Calculated properties

Calculations on the atomic-O-covered Al/Cu-terminated η2-CuAl(001) surface (axes b < c < a) (simulation cell of 1.23 nm² in the surface plane) with RPBE//rev-vdW-DF2 (remark: not checked against measurements) yield an E_f per adsorbate at 0.8 nm⁻² (average, referenced to O₂(g)) of -3.30 eV.